| Crystal | Symmetry | Theory | Remark | Net magnetic moment [μB per atom] |
|---|---|---|---|---|
| Er2Rh3Ga5 | No. 72 | DFT-r2SCAN | 4f moments left out | 0.00 |
| GdPt2In | P63/mmc | DFT-r2SCAN | the magnetic order is undecided | 1.80 |
| GaTaO3 | C2/m | DFT-r2SCAN | - | 0.00 |
| CaLaAuSi3 | P6/mmm | DFT-r2SCAN | - | 0.00 |
| Mg2Pt3Sn2 | No. 160 | DFT-r2SCAN | - | 0.00 |
| BaAu3Ge | I4mm | DFT-r2SCAN | - | 0.00 |
| ordered In0.5Al0.5N | No. 26 | DFT-HSE06 | - | 0.00 |
| Cu4S3I | Pmn21 | r2SCAN+rVV10 | - | 0.00 |
| Mg2Ge3O8 | No. 12 | HSEsol | - | 0.00 |
| Ta4Ga2C | No. 55 | DFT-r2SCAN | - | 0.00 |
| CrVSe3 | No. 148 | r2SCAN+rVV10 | - | 0.40 |
| Sc2SnSb | No. 63 | r2SCAN+rVV10 | - | 0.00 |
| Li2BaMg(PO4)2 | No. 147 | DFT-r2SCAN | - | 0.00 |
| NaAgGa2Al8S16 | No. 119 | DFT-HSE06 | - | 0.00 |
| Hf3InN | No. 221 | r2SCAN+rVV10 | - | 0.00 |
| MgPd2Ag | No. 139 | DFT-PBEsol | - | 0.00 |